First-principles data

formula & functional & remark & segregation energy from the same defect in bulk CuAl2 (negative if bound) [eV] \\
\hline
diffusion of the pair of substitutional P and a vacancy on Cu sites along the (112)[1-10] symmetric tilt grain boundary in θ-CuAl2 & r²SCAN & not checked against measurements; the defect's lowest form includes an antisite, and might come apart & -0.61 \\